Simulation summary

Within LAK on r2SCAN geometries, an In atom (bonded to 6 O; 2.81 Å from the defect) at interstitial H (charge -1; as a hydroxyl; nearest metals Zn at 2.4 Å, In at 2.7 Å, In at 2.8 Å, Zn at 2.9 Å and In at 2.9 Å) in underdense amorphous InGaZnO4 of density 4.75 g/cm³ (remark: such values missed their lab check, which had only other elements; a learned potential made the glass; metals trap two of the electrons, and in HSE06 such forms are almost never as stable as charge +1; includes a lasting rearrangement of the glass) is found to have a quadrupole coupling constant C_Q of ¹¹⁵In of 44 MHz.